## the reaction MoH(CO)2* → Mo(CO)2* + H* on Mo(110)
harmonic transition-state theory on r2SCAN+rVV10//rev-vdW-DF2 results
remark: the same calculation in rev-vdW-DF2 missed its lab check on barriers
log₁₀ of the forward rate constant k_f (s⁻¹) at 200 °C: 10.9
log₁₀ of the forward rate constant k_f (s⁻¹) at 300 °C: 11.3
log₁₀ of the forward rate constant k_f (s⁻¹) at 400 °C: 11.6
300 °C reverse rate constant per site at unit coverages, log10(k/s⁻¹): 11.8

## conversion of surface-bound cyclo[C(CH2CH3)CH(O)CHCHCHCH] to cyclo[C(CH2CH2)CH(O)CHCHCHCH] by O adatoms, with OH* as co-product, on Ru(10-15)
harmonic transition-state theory on r2SCAN+rVV10//rev-vdW-DF2 results
remark: the same calculation in rev-vdW-DF2 missed its lab check on barriers
log₁₀(k_1/s⁻¹), forward step, per site with θ = 1 for each adsorbed reactant, T = 200 °C: -4.4
log₁₀(k_1/s⁻¹), forward step, per site with θ = 1 for each adsorbed reactant, T = 300 °C: -1.4
log₁₀(k_1/s⁻¹), forward step, per site with θ = 1 for each adsorbed reactant, T = 400 °C: 0.6
300 °C reverse rate constant per site at unit coverages, log10(k/s⁻¹): -1.3